Simulation summary

With PET-MAD-S 1.6 (machine-learned potential), we obtain for ordered Hf0.25Zr0.5Ti0.25N (space group P3m1, No. 156) a bulk modulus of 233 GPa.